Computed values

A Zn atom (bonded to 4 O and 1 H; to 4 O without the defect; 1.79 Å from the defect) at an O vacancy holding one H (charge +1; as H on metal; the missing O was bonded to 1 Ga and 2 Zn; nearest metals Ga at 1.7 Å, Zn at 1.8 Å, Zn at 2.4 Å, Zn at 3.3 Å and Zn at 3.4 Å) in low-density amorphous structure of InGaZnO4 at 5.53 grams per cubic centimetre was studied in DFT (r2SCAN) (remark: such values missed their lab check; a learned potential made the glass), where its C_Q(⁶⁷Zn) equals -10.9 MHz and its asymmetry parameter η of the electric field gradient tensor equals 0.57.